First-principles data

- RbFeGaF6 (space group P312), neutral F vacancy, 27-atom cell: HSE06 calculated widest gap in the density of states around EF 2.122 eV, calculated E_LUMO − E_HOMO 0.266 eV, net μ_spin per cell 13 μ_B, largest single-site spin moment (m_max) 3.749 μ_B
- spinel NiCo2S4, neutral nickel vacancy, supercell size: 28 atoms, reference: pure elements: r2SCAN energy of formation 1.78 eV
- La4Pd2Sn5 (110) (space group C2/m, monoclinic), 8.6 Å thin film: vdW-DF-C09 workfunction 3.53 eV
- Ta5Pd (100) (space group Cmmm, orthorhombic), 9.2 Å thin film: r2SCAN workfunction 4.59 eV
- Au5InGe (space group P4/mmm, tetragonal), neutral indium vacancy, 28 atoms per supercell: PBEsol D(E) averaged from about 0.4 eV below to about 0.4 eV above EF 0.355 states/eV per atom
- PdPtNi2SiGe (space group P21/m, monoclinic): PBEsol E_f -0.60 eV per atom
- AuPS2 (space group Pm, monoclinic), 2D sheet, layer count 3: r2SCAN+D3(BJ) (remark: doubtful) ionization potential (IP) 4.73 eV
- ordered Sn0.25Si0.25Ge0.5 (space group P3m1, trigonal), neutral germanium vacancy (next to 3 Ge and 1 Sn), supercell size: 32 atoms, reference: pure elements: MACE-MPA-0 (machine-learned potential) energy of formation 1.77 eV
- Bi2STeI2 (space group Pm, monoclinic), 2D sheet, thickness 1 layer: HSE06+D3 (remark: doubtful) electron affinity 4.54 eV
- Ru4Zn2GaGe (space group P4/mmm, tetragonal), neutral germanium vacancy, 32 atoms per supercell: r2SCAN+SOC D(E) averaged from about 0.4 eV below to about 0.4 eV above EF 1.090 states/eV per atom
- Au4CuInSn6 (space group R3, rhombohedral), neutral tin vacancy (site 1 of 2), supercell size: 24 atoms, reference: pure elements: r2SCAN energy of formation 0.11 eV
- La9In3O2 (space group P-3m1, trigonal), scandium on the indium site (site 2 of 2), 1 in every 6 substituted: r2SCAN D(E) averaged from about 0.4 eV below to about 0.4 eV above EF 0.958 states/eV per atom
- PtCu5 (space group Cm), Au substituting for Cu (site 5 of 5), 1 in 30: PBEsol D(E) averaged from about 0.4 eV below to about 0.4 eV above EF 0.393 states/eV per atom
- RbTlS (11-20) (space group P3m1, trigonal), 6.4 Å thin film: HISS ionization potential (IP) 4.43 eV
- Sc3S4 (space group Cmmm, orthorhombic), phosphorus on the sulfur site (4-fold site), P doping level: 12.5%: r2SCAN D(E) averaged from about 0.4 eV below to about 0.4 eV above EF 0.181 states/eV per atom
- CrS2 (space group R3m, rhombohedral), 2D sheet, layer count 2: r2SCAN+D3(BJ) energy of cleavage 0.44 J m-2